Crystal  Case  Functional  Remark  Result
amorphous HfO2 with 6.7 OH/nm²  reaction O-[C2H6ClSi]* + Hf(NMe2)4 → O-Hf(NMe2)3* + [C2H6ClSi]NMe2 (Hf(NMe2)4 = tetrakis(dimethylamido)hafnium) at a full inhibitor layer of dichlorodimethylsilane (bound by SiMe2Cl2 + H* → SiC2H6Cl* + HCl; 3.3 per nm²), 1.19 nm² supercell, gas pressure 10 Pa  transition-state theory on optB88-vdW//r2SCAN+rVV10  not checked against measurements; a higher saddle may lie on the way; an unconfirmed saddle; one patch of a glass that a learned potential made; with estimated vibrations  Arrhenius activation energy of the reaction from the adsorbed state (250 °C) 1.69 eV; log10 of the rate constant of the reaction from the adsorbed state in s⁻¹ (250 °C) -5.6; log10 of the reverse rate constant in s⁻¹ (250 °C) 12.8; log10 of the reaction probability per collision (250 °C) -16.3
bare TiN(100)  full inhibitor layer of iodoethane (bound by EtI → C2H5* + I*), 1.78 nm² cell, 1.7 molecules per nm²  r2SCAN+rVV10  its electronic state is in doubt  diameter of the widest opening once the most weakly held molecule is removed 8.2 Å; fraction of the surface covered by the molecules' van der Waals spheres 0.53; diameter of the widest opening 5.0 Å; mean height of the molecules' top atoms above the surface 3.8 Å
W (110), bare  reaction C3H7Si* → C3H7* + Si* at a full inhibitor layer of trichloro(propyl)silane (bound by Si(nPr)Cl3 → SiC3H7* + 3 Cl*; 1.3 per nm²), simulation cell cross-section 1.48 nm²  transition-state theory on optB88-vdW//r2SCAN+rVV10  r2SCAN+rVV10 missed its lab check on layers' densities and losses; the products may lie far above their lowest places; with estimated vibrations  log10 of the reverse rate constant in s⁻¹ (250 °C) 10.4
amorphous SiO2 with 4.1 OH/nm²  reaction O-H* + RuO4 → O-RuO3(OH)* at a full inhibitor layer of (dimethylamino)dimethyl(octyl)silane (bound by SiMe2(nOct)(NMe2) + H* → SiC10H23* + C2H7N; 2.8 per nm²), less one molecule per cell,, simulation cell cross-section 1.45 nm²  r2SCAN+rVV10  not checked against measurements; one patch of a glass that a learned potential made; the reference layer relaxed to a lower form; the slab has a lower form  reaction energy (from the separated reactants to the adsorbed products) 0.77 eV